Calculated properties

monoclinic PdBa6As2N [P21/c] was studied in r²SCAN+rVV10, where its Ba 5d projected DOS at the Fermi level (states/eV per Ba atom) equals 0.091, its Pd 4d projected DOS at the Fermi level (states/eV per Pd atom) equals 0.010, its As 4s projected DOS at the Fermi level (states/eV per As atom) equals 0.004, its As 4p projected DOS at the Fermi level (states/eV per As atom) equals 0.021 and its N 2p projected DOS at the Fermi level (states/eV per N atom) equals 0.027.

LiLa2Pt4Si3 [P-4m2] was studied in r²SCAN, where its energy width ΔE of the hyperbolic window equals 0.00 eV and its average interband dielectric loss factor ε″ over the 800–2500 nm band equals 32.